Measurements on CsTaCl6 (phase not stated) find a formation enthalpy of -1410 kJ/mol (single crystal, 298 K). Calculations on CsTaCl6 (F-43m) with PET-OMat-S (machine-learned potential) yield a formation enthalpy of -1.80 eV/atom.